Computed values

[DFT-PBEsol] Sr2CaPbS4 (P2/m): energy of formation = -1.79 eV per atom
[DFT (r2SCAN)] NbPt8 (I4/mmm): energy of formation = -0.42 eV per atom
[r2SCAN+rVV10] Pd25Ge9 (P-3): energy of formation = -0.46 eV per atom
[DFT (r2SCAN)] SrRhNiGa2 (I-4m2): energy of formation = -0.57 eV per atom
[r2SCAN+D3(BJ)] Al3GaTeSeS2 (Cm): energy of formation = -0.78 eV per atom
[DFT-PBEsol] Hg2AlGa3Se4Te4 (C2): energy of formation = -0.41 eV per atom
[DFT-PBEsol] TiCo3Al2 (P4/mmm): energy of formation = -0.57 eV per atom
[hybrid DFT (HSE06)] CoPd2Pt2Ni4 (Imm2) (remark: doubtful: it includes the strain energy of another functional's geometry): energy of formation = -0.27 eV per atom
[r2SCAN+D3(BJ)] Bi6Se4S2Te3 (Cm): energy of formation = -0.35 eV per atom
[PET-OMat-S+D3(BJ) (machine-learned potential)] MoReS4 (Pm): energy of formation = -0.75 eV per atom
[hybrid DFT (HSE06)] Zr2PdAl (P4/mmm) (remark: doubtful: it includes the strain energy of another functional's geometry): energy of formation = -0.60 eV per atom
[DFT (LDA)] Ta3NbS8 (R-3m) (remark: doubtful: it includes the strain energy of another functional's geometry): energy of formation = -1.26 eV per atom
[DFT (LDA)] SrY2O4 (Cmcm) (remark: doubtful: it includes the strain energy of another functional's geometry): energy of formation = -3.68 eV per atom
[r2SCAN+SOC] MgMo2Si2 (P4/mbm): energy of formation = -0.35 eV per atom
[DFT-PBEsol] ZnGaNO (Pmc21): energy of formation = -1.03 eV per atom
[SevenNet-0 (machine-learned potential)] Ti2CrSi2 (P4/mbm): energy of formation = -0.71 eV per atom
[MACE-MPA-0 (machine-learned potential)] Mn3Sn2 (R-3m) (remark: not the ground state): energy of formation = 0.00 eV per atom
[TM] CaRu2C2 (I4/mmm) (remark: doubtful: it includes the strain energy of another functional's geometry): energy of formation = 0.14 eV per atom
[hybrid DFT (HSE06)] Co5Ni7B4 (P1) (remark: doubtful: it includes the strain energy of another functional's geometry): energy of formation = -0.13 eV per atom
[DFT (r2SCAN)] ordered TlBr0.8I0.2 (C2/m): energy of formation = -1.02 eV per atom
[hybrid DFT (HSE06)] ordered InSe0.5S0.5 (P2/m) (remark: doubtful: it includes the strain energy of another functional's geometry): energy of formation = -0.59 eV per atom
[GAM] BaSrUCoO6 (F-43m): energy of formation = -2.28 eV per atom
[DFT-PBEsol] ordered Sr4As0.5P2.5 (I-4): energy of formation = -1.06 eV per atom
[PET-OMat-S (machine-learned potential)] ordered LaSe0.75S0.25 (Pm-3m): energy of formation = -2.02 eV per atom
[PET-OMat-S (machine-learned potential)] V2WPd12 (I4/m): energy of formation = -0.20 eV per atom
[hybrid DFT (HSE06)] Pd7SnP2Te2 (I4/mmm) (remark: doubtful: it includes the strain energy of another functional's geometry): energy of formation = -0.57 eV per atom
[DFT-PBEsol] Ca2MgMoO6 (Fm-3m): energy of formation = -2.67 eV per atom
[hybrid DFT (HSE06)] Mg3La3Au2In (P-62m) (remark: doubtful: it includes the strain energy of another functional's geometry): energy of formation = -0.59 eV per atom
[rev-vdW-DF2] Nb2Sn2Te5SSe2 (Cm): energy of formation = -0.38 eV per atom
[DFT-PBEsol] Nb2CoPtGe2 (Pmc21): energy of formation = -0.58 eV per atom
[DFT (r2SCAN)] MgY2Zn3Cd (Cm): energy of formation = -0.33 eV per atom
[PET-OMat-S (machine-learned potential)] AgHg2GaSe2S2 (Fmm2): energy of formation = -0.32 eV per atom